Simulation summary

* N diffusion along the Σ7 (0001) twist grain boundary in hcp Ru: r2SCAN meta-GGA (remark: this method missed its lab check) activation energy including any defect formation (along [3-1-20]) 1.66 eV, activation energy including any defect formation (along [-15-40]) 1.66 eV, activation energy in the easiest direction minus the bulk's 0.65 eV, activation energy in the easiest direction minus the bulk's, plus the segregation energy -0.85 eV
* Pca2₁ Hf₀.₅Zr₀.₅O₂ with Sr on 6.25% and Ta on 12.5% of the cation sites, stress-free, one quasi-random Hf13Zr13Ta4Sr2O64 cell, single domain, axis 1 the long one and 3 along the polarization as counted from fluorite: r2SCAN+rVV10 (remark: not checked against measurements) elastic constant C11 332 GPa, elastic constant C22 374 GPa, elastic constant C33 385 GPa, elastic constant C23 132 GPa, elastic constant C13 109 GPa, elastic constant C12 133 GPa